When an In atom (with a share of the trapped electrons; neighbours O at 2.27, 2.41 and 2.46 Å; nearest metal Ga at 3.30 Å; 2.51 Å from the defect) at interstitial H (charge -1; as a hydroxyl; nearest metals Zn at 2.5 Å, In at 2.5 Å, In at 2.6 Å, Zn at 2.6 Å and In at 3.6 Å) in low-density amorphous InGaZnO4 (5.24 g/cm³) is calculated with LAK ΔSCF on r2SCAN geometries (remark: not checked against measurements; a learned potential made the glass; metals trap two of the electrons, and in HSE06 such forms are almost never as stable as charge +1; includes a lasting rearrangement of the glass; without the cell's charged background, about 0.2 eV higher per unit of positive charge), the ΔBE(In 3d) relative to the In mean in the defect-free film is -0.17 eV.